Simulation summary

formula	space group	functional	remark	ΔH_f [eV atom⁻¹]	experimental value
cadmium tin phosphide	R3m, #160	PBE	-	-0.04	CdSnP2 (I-42d): formation enthalpy -0.233 eV/atom
cubic GeTe	Fm-3m	PBEsol	-	-0.09	GeTe (R3m): formation enthalpy -7.8 kcal/mol (298 K)
hafnium tetrabromide	P2/c, #13	r2SCAN+D3(BJ)	-	-1.82	HfBr4 (cubic, Pa-3): formation enthalpy -766.1 kJ/mol (298 K)
ilmenite cadmium metastannate	-	PBE	doubtful: it includes the strain energy of another functional's geometry	-1.35	-